First-principles data

We ran DFT (r2SCAN) on CsCl-type ZrIr and found that its zirconium 4d occupation number per atom is 3.0, its mean energy of the filled zirconium 4d states measured from the Fermi level is -3.55 eV, its iridium 5d occupation number per atom is 8.0 and its mean energy of the filled iridium 5d states measured from the Fermi level is -3.49 eV.
When Rb3Y3ZrTe8 (R-3m) is calculated with r²SCAN+rVV10, the rubidium 4p occupation number per atom is 6.0, the DOS-weighted average of E − E_VBM over occupied Rb 4p states is -11.38 eV, the yttrium 4d occupation number per atom is 1.8, the zirconium 4d occupation number per atom is 2.6, the tellurium 5s occupation number per atom is 1.8 and the DOS-weighted average of E − E_VBM over occupied Te 5s states is -10.29 eV.
When Mg2NiRhSb2 (Ibam) is calculated with DFT (r2SCAN), the nickel 3d occupation number per atom is 9.0, the mean energy of the filled nickel 3d states measured from the Fermi level is -1.89 eV, the rhodium 4d occupation number per atom is 8.7, the mean energy of the filled rhodium 4d states measured from the Fermi level is -2.78 eV, the antimony 5s occupation number per atom is 1.7 and the mean energy of the filled antimony 5s states measured from the Fermi level is -10.10 eV.
When C10H7NS (P-1) is calculated with r²SCAN+rVV10, the carbon 2p occupation number per atom is 2.8, the DOS-weighted average of E − E_VBM over occupied C 2p states is -4.74 eV, the hydrogen 1s occupation number per atom is 0.7, the DOS-weighted average of E − E_VBM over occupied H 1s states is -5.31 eV, the nitrogen 2p occupation number per atom is 3.5 and the DOS-weighted average of E − E_VBM over occupied N 2p states is -3.35 eV.
We ran DFT (r2SCAN) on Y3Ni6Ge2 (Im-3m) and found that its yttrium 4d occupation number per atom is 2.2, its mean energy of the filled yttrium 4d states measured from the Fermi level is -2.44 eV, its nickel 3d occupation number per atom is 8.9, its mean energy of the filled nickel 3d states measured from the Fermi level is -2.00 eV, its germanium 4s occupation number per atom is 1.4 and its mean energy of the filled germanium 4s states measured from the Fermi level is -9.61 eV.
When Hg3HfO2F6 (R-3m) is calculated with r²SCAN+rVV10, the fluorine 2p occupation number per atom is 5.6 and the DOS-weighted average of E − E_VBM over occupied F 2p states is -4.14 eV.
We ran DFT (r2SCAN) on MoNi9Sn2 (P4/mmm) and found that its tin 5p occupation number per atom is 3.0 and its mean energy of the filled tin 5p states measured from the Fermi level is -4.78 eV.
When BaPtAgSb2 (P4/nmm) is calculated with r²SCAN+rVV10, the barium 5p occupation number per atom is 6.0, the mean energy of the filled barium 5p states measured from the Fermi level is -13.60 eV, the platinum 5d occupation number per atom is 9.1, the mean energy of the filled platinum 5d states measured from the Fermi level is -3.68 eV, the silver 4d occupation number per atom is 9.8 and the mean energy of the filled silver 4d states measured from the Fermi level is -4.83 eV.
When ZnTeO3 (Pbca) is calculated with DFT (r2SCAN), the oxygen 2p occupation number per atom is 5.1 and the DOS-weighted average of E − E_VBM over occupied O 2p states is -2.65 eV.
When ZrPd5Ge (P4/mmm) is calculated with DFT (r2SCAN), the zirconium 4d occupation number per atom is 2.7, the mean energy of the filled zirconium 4d states measured from the Fermi level is -3.73 eV, the palladium 4d occupation number per atom is 9.3, the mean energy of the filled palladium 4d states measured from the Fermi level is -3.86 eV, the germanium 4s occupation number per atom is 1.4 and the mean energy of the filled germanium 4s states measured from the Fermi level is -9.95 eV.
When Ag7Te5 (C2/m) is calculated with r²SCAN+rVV10, the silver 4d occupation number per atom is 9.9, the mean energy of the filled silver 4d states measured from the Fermi level is -4.37 eV, the tellurium 5s occupation number per atom is 1.9, the mean energy of the filled tellurium 5s states measured from the Fermi level is -11.44 eV, the tellurium 5p occupation number per atom is 4.6 and the mean energy of the filled tellurium 5p states measured from the Fermi level is -2.90 eV.
When ZrNiRhCu (Pmmm) is calculated with DFT (r2SCAN), the zirconium 4d occupation number per atom is 3.1, the mean energy of the filled zirconium 4d states measured from the Fermi level is -3.78 eV, the nickel 3d occupation number per atom is 8.9, the mean energy of the filled nickel 3d states measured from the Fermi level is -2.42 eV, the rhodium 4d occupation number per atom is 8.4 and the mean energy of the filled rhodium 4d states measured from the Fermi level is -3.52 eV.